Calculations on AlH(CH3)I* dissociating to AlH(CH3)* + I* on Al/Cu-terminated θ-CuAl2(101) with harmonic transition-state theory on r²SCAN+rVV10//rev-vdW-DF2 (remark: the same calculation in rev-vdW-DF2 missed its lab check on barriers; the saddle has no imaginary mode on a rigid slab) yield a log10(k_1/s⁻¹), forward step, T = 200 °C of 12.8, a log10(k_1/s⁻¹), forward step, T = 300 °C of 12.8, a log10(k_1/s⁻¹), forward step, T = 400 °C of 12.8, a log10 k_b (s⁻¹ per site, unit coverages) at 300 °C of 11.6 and a log10 of the reactive sticking probability at 300 °C of 0.0.

With DFT (r2SCAN), we obtain for a Zn atom (bonded to 4 O; 3.78 Å from the defect) at an O vacancy holding two H (charge 0; as two H on metals; the missing O was bonded to 1 In and 3 Zn; nearest metals Zn at 1.9 Å, Zn at 2.0 Å, In at 2.1 Å, Zn at 2.7 Å and Zn at 2.9 Å) in amorphous In-Zn oxide (In:Zn = 1:2) (remark: not checked against measurements; a learned potential made the glass; with the core hole its sign may differ) an initial-state contribution to the Zn 1s binding energy shift from the average over Zn atoms in the defect-free film of 0.51 eV and an initial-state ΔBE(Zn 1s) vs. the same atom without the defect of -0.04 eV.